DFT results

Calculations on Zn₃Ga₂Se₆ [R3, No. 146] (+1% biaxial strain in the (10-10) plane) with PET-MAD-S 1.6 (machine-learned potential) yield an energy difference ΔE with respect to the unstrained lattice of 1.346 meV atom⁻¹ and an avg. in-plane stress (+ = tension) of 0.909 GPa.

Calculations on LiOsBr₆ [R3̄m, No. 166] (at 1 GPa) with DFT-PBEsol yield a N(E) within ~0.2 eV of EF of 0.696 states/eV per atom, a spin polarisation of the electronic states near the Fermi level of 13.61 % and a maximum site-projected spin moment of 1.548 μ_B.

Calculations on C₂F₃N [P2₁/c, No. 14] (at 1.5 GPa) with r2SCAN+rVV10+SOC yield a CBM effective mass of 2.64 m0.

Calculations on Y2CoIr2Ni [C2/m] with DFT-r2SCAN yield a crystal density of 11.52 g/cc, a ⟨dNN⟩ of 2.690 Å, an a of 8.822 Å, a unit cell dimension b of 5.365 Å, a unit-cell edge length c of 5.045 Å and a β (conventional cell) of 124.9 degrees.

Calculations on calcium strontium orthosilicate [Cmcm, No. 63] with DFT-PBEsol yield a Debye temperature from elastic wave velocities of 660.7 K.

Calculations on TaVP2O10 [P4mm] (at 4 GPa) with DFT-HSE06 yield a relative volume change of -4.659 %.

Calculations on GaAl₂Bi₃ [P3m1, No. 156] with DFT-PBEsol (remark: without LO-TO splitting) yield a maximum zone-center phonon frequency (no LO-TO splitting) of 292 cm⁻¹.

Calculations on 2H-niobium disulfide with r2SCAN+D3(BJ) (remark: doubtful: a label or description may not fit the structure that was computed) yield an energy difference ΔE with respect to the R3m phase of -2.41 meV atom⁻¹.

Calculations on a 2D sheet of ZrSnSSe₃ (+2% uniaxial strain in its plane, at right angles to a shortest lattice vector) with DFT (LDA) (remark: doubtful) yield an E_vac − EF of 6.00 eV.

With MACE-MPA-0 (machine-learned potential), we obtain for Sn₃PdNi₁₂ [P4/mmm, No. 123] (remark: without LO-TO splitting) a maximum zone-center phonon frequency (no LO-TO splitting) of 241 cm⁻¹.

With HSE06+D3(BJ), we obtain for bismuth diselenide [C2/m, No. 12] (+1.5% biaxial strain in the (001) plane) a computed E_gap of 1.25 eV.

Calculations on ZrNbFe₂P₂ [Pmn2₁, No. 31] with AM05 (remark: doubtful: the average over energy may be far from the value at the Fermi level itself, and can even change the other way) yield a N(E) within ~0.4 eV of EF of 0.657 states/eV per atom.

With r2SCAN+rVV10, we obtain for SnIr3O8 [Immm] an atomic volume of 10.9 Å³ per atom.

Calculations on CaMgGe [P6̄2m, No. 189] with DFT-PBEsol yield an elastic stiffness c44 of 47.51 GPa, a Poisson's ratio (Hill) of 0.164, a polycrystalline longitudinal sound velocity of 5.696 km/s, a shear sound speed (polycrystalline) of 3.612 km/s and a Debye temperature from elastic wave velocities of 418.4 K.

With DFT-PBEsol, we obtain for LaP [Pm-3m] a N(E) within ~0.2 eV of EF of 0.455 states/eV per atom.

With LDA+U, we obtain for VMo₂NbS₈ [P2/m, No. 10] a N(E) within ~0.4 eV of EF of 0.660 states/eV per atom.